* amorphous form of Ga2O3, O atom (bonded to 3 Ga; 3.82 Å from the defect) at an O vacancy (charge 0; the missing O was bonded to 3 Ga; nearest metals Ga at 1.4 Å, Ga at 1.6 Å, Ga at 2.1 Å, Ga at 3.0 Å and Ga at 3.4 Å): LAK on r2SCAN geometries (remark: such values missed their lab check; a learned potential made the glass) quadrupole coupling C_Q of ¹⁷O 4.82 MHz
* amorphous SiO2 with 4.1 Si-CH3 per nm², band of the C-H stretch of CH3 bonded to Si (one mode per cell), 1.5 nm² surface cell: rev-vdW-DF2 (remark: one small patch, and a learned potential made the glass) mean length of the stretching bonds 1.085 Å
* low-density a-InGaZnO4 (ρ = 4.75 g/cm³), O atom (bonded to 1 In and 2 Ga at 1.79 to 2.08 Å), pristine, quenched model 4: r2SCAN with semicore states (remark: such values missed their lab check; a learned potential made the glass) quadrupole coupling C_Q of ¹⁷O 5.56 MHz
* β-Ga2O3 (C2/m) with S on 5.56% of the O sites (3.2×10²¹ cm⁻³), periodic array of neutral dopants, site beside 3 Ga (1 of them tetrahedral), at the undoped r2SCAN lattice, no spin-orbit coupling: r²SCAN (remark: not checked against measurements; the valence band edge is ill-defined) calculated mean energy of the second-lowest impurity band in the gap (above the valence band edge) 0.59 eV, calculated bottom of the second-lowest impurity band in the gap (above the valence band edge) 0.46 eV, calculated top of the second-lowest impurity band in the gap (above the valence band edge) 0.73 eV, filling of the second-lowest impurity band in the gap 100 %, share on S of the second-lowest impurity band in the gap 36 %, share on S's neighbors of the second-lowest impurity band in the gap 7 %
* rutile SnO2 in P42/mnm, Se on O's site: DD-RSH-CAM (remark: an unsure finite-size correction; the host's gap may be too wide) transition level above valence band (+6/+4) 1.81 eV
* H2_ad → 2 H_ad on Mo(110) with a preadsorbed Br layer of 6.2 atoms nm⁻², supercell area of 1.12 nm²: harmonic transition-state theory on r2SCAN+rVV10//rev-vdW-DF2 (remark: the same calculation in rev-vdW-DF2 missed its lab check on clean surfaces' barriers) log10 of the forward rate constant in s⁻¹ (200 °C) 13.0, log10 of the forward rate constant in s⁻¹ (300 °C) 13.0, log10 of the forward rate constant in s⁻¹ (400 °C) 13.0, log10 of the backward rate constant in s⁻¹ (300 °C, per site at unit coverages) 4.1, log10 of the reaction probability per collision from the gas (300 °C, if the layer doesn't block it) 0.0
* HCl-induced Si–Si bond scission in the silicon model cluster Si(OH)3–SiH3 in the aqueous phase, with 3 extra waters treated explicitly, 1 mol L⁻¹ preassembled etchant, direct pathway involving no adduct: ωB97M-V/SMD//B3LYP-D4 (remark: this method missed its lab check) Gibbs energy of the reactant complex relative to the separated reactants (25 °C) 14.6 kJ/mol, Gibbs energy of the transition state relative to the separated reactants (Si-Cl forms, Si-Si breaks and 2 H transfers, 25 °C) 120.7 kJ/mol, Gibbs energy of the product complex relative to the separated reactants (25 °C) -73.0 kJ/mol
* Ir(111) surface with a 1/4 ML (2×2) oxygen overlayer in fcc hollow sites, surface O atom (bonded to Ir, and to C of the adsorbate; 0.7 Å above the adsorbate-free surface's top heavy atom) beside intact adsorbed acetylacetone (enol), adsorbate coverage of 0.98 per nm²: RPBE ΔSCF on r2SCAN+rVV10 geometries (remark: its lab check passed, but had no case like this; a bond of the surface opens) core-level O 1s binding energy (from the Fermi level, calibrated to one measured line) 530.13 eV
* amorphous In-Ga-Zn-O (In:Ga:Zn = 4:1:1), O atom (neighbours Ga at 1.86 Å (which has 4 O), Zn at 2.14 Å (5 O), In at 2.24 Å (5 O), In at 2.27 Å (5 O); 3.03 Å from the defect) at an O vacancy (charge +1; the missing O was bonded to 3 In; nearest metals In at 1.8 Å, In at 2.3 Å, In at 2.7 Å, In at 3.8 Å and In at 3.9 Å): LAK on r2SCAN geometries (remark: not checked against measurements; a learned potential made the glass; it may ionize in a larger cell; this form is never the stable one in HSE06) isotropic ¹⁷O hyperfine coupling -82.0 MHz, principal ¹⁷O hyperfine value (smallest in size) -72.0 MHz, principal ¹⁷O hyperfine value (middle in size) -72.0 MHz, principal ¹⁷O hyperfine value (largest in size) -102 MHz
* fragmentation of gaseous Rh(SiH3)(CO)4 into Rh(CO)4 and SiH3⁻ upon electron capture: B2GP-PLYP-D3(BJ)//ωB97X-D3(BJ) (remark: not checked against measurements) thermochemical threshold energy at 0 K 1.70 eV
* antiperovskite La3AlC, structure optimized with r2SCAN: r²SCAN ballistic conductance per area (across the (001) plane) 0.236 ×10¹⁵ S/m², ballistic conductance per area (across the (110) plane) 0.233 ×10¹⁵ S/m², ballistic conductance per area (across the (111) plane) 0.237 ×10¹⁵ S/m²
* aqueous reaction H2O + H8OSi4 (SMILES O[SiH]1[SiH2][SiH2][SiH2]1) → SiH(OH)2(SiH2SiH2SiH3), 1 M in pure H2O, no dissociation, no explicit solvent waters: PBE0-D3(BJ)/SMD//B3LYP-D4 (remark: checked against only a few measurements) Gibbs energy of reaction at 25 °C -109.8 kJ/mol
* Cl-substituted SnO2 (P42/mnm, 1.56% of the O sublattice, dopant concentration 8.6×10²⁰ cm⁻³), host at its undoped r2SCAN lattice constants, regularly spaced neutral dopants with local mm2 symmetry, without spin-orbit effects: TASK on r2SCAN geometries (remark: the same calculation in HSE06 missed its lab check; another form is close in energy, and other methods may prefer it) Fermi level above the valence band edge 3.654 eV, rise of the absorption edge 1.168 eV, optical effective mass of the electrons 0.394 m_e, unscreened plasma energy 1.74 eV
* an adatom of H on free-standing monolayer GeS (puckered): rev-vdW-DF2 (remark: not checked against measurements) formation energy when neutral (from H2 gas) 1.17 eV
* dissociation of adsorbed CH3N(CH3)CH2CHN(CH3)CH3 into adsorbed CH3N(CH3)CH2CN(CH3)CH3 and H on Co(0001): RPBE//rev-vdW-DF2 (remark: not checked against measurements) reaction energy (each species adsorbed separately) -0.09 eV
* hydroxyl-covered monoclinic HfO2(-111) with OH densities of 2.3 nm⁻² (terminal) and 2.3 nm⁻² (bridging), Si atom (bonded to O and 3 C) of intact adsorbed SiMe3(OEt), adsorbate coverage of 0.76 per nm²: r2SCAN+rVV10 bond length Si-O 1.73 Å, shortest bond length Si-C 1.86 Å, longest bond length Si-C 1.87 Å, height above the adsorbate-free surface's top heavy atom 1.9 Å
* p(2×2) asymmetric-dimer reconstruction of clean Si(100), C atom (in C4H10Al; bonded to 2 H, C and Al; one of 2 alike) of reacted AlEt3 (split into C4H10Al (on Si) and C2H5 (on Si)), adsorbate coverage of 0.85 per nm²: PBEsol ΔSCF on r2SCAN+rVV10 geometries (remark: its lab check passed, but had no case like this; other products may be lower) core-level C 1s binding energy (from the vacuum level of the adsorbate-free surface, calibrated to one measured line) 288.24 eV
* loss of the CH3C(O)CHC(CH2)O ligand from Ru(CH3C(O)CHC(CH2)O)* to the Ru(10-15) surface, leaving Ru*: optB88-vdW//rev-vdW-DF2 (remark: the same calculation in rev-vdW-DF2 missed its lab check; no saddle, and the path may rise further) energy of the proposed path's top above the adsorbed reactant 1.06 eV
* AlCl3 adsorbed on bare hexagonal La2O3(0001), coverage 0.83 per nm², intact: r2SCAN+rVV10 shortest bond from adsorbate Cl to surface La 3.18 Å, shortest bond from adsorbate Al to surface O 1.74 Å, largest change in Al-Cl bond length on adsorption 0.084 Å
* first intermediate in the aqueous cleavage of the Si-N bond of SiF3-NHSiH3 (a cluster model of silicon nitride) by two HF, 3 further explicit waters, etchant at 1 mol/L, its parts already together, associative path; at this point: adduct: B3LYP-D4/C-PCM Si-N distance (bond to the leaving group) 1.744 Å
* adlayer of ScCp on Sc/Si-terminated ScSi(010) (axes c < a < b), supercell area of 1.6 nm²: rev-vdW-DF2 (remark: not checked against measurements) mean formation energy per adsorbate (0.6 per nm², against Sc(s), CH4(g) and H2(g)) 4.54 eV, mean formation energy per adsorbate (2.5 per nm², against Sc(s), CH4(g) and H2(g)) 3.84 eV, mean formation energy per adsorbate (3.1 per nm², against Sc(s), CH4(g) and H2(g)) 3.81 eV, mean formation energy per adsorbate (3.8 per nm², against Sc(s), CH4(g) and H2(g)) 3.85 eV, mean formation energy per adsorbate (4.4 per nm², against Sc(s), CH4(g) and H2(g)) 3.98 eV
* reaction HfH(g) + e⁻ → Hf⁺(g) + H⁻(g) + e⁻: PBE0-D3(BJ)//ωB97X-D3(BJ) (remark: not checked against measurements; includes a large, rough spin-orbit shift; an atom's spin-orbit lowering may be too small) thermochemical threshold energy at 0 K 8.65 eV
* Cu_i in amorphous SiO2, charge state -1, averaged over the lowest-energy site in each cell: r²SCAN (remark: this method missed its lab check; a learned potential made the glass) distance from Cu to its nearest atom 1.83 Å
* gas-phase reaction V(NtBu)(OEt)3 → V(NtBu)(OEt)2 + OEt: ωB97M(2)//PBE0-D3(BJ) (remark: not checked against measurements) bond dissociation enthalpy at 298 K 385.6 kJ/mol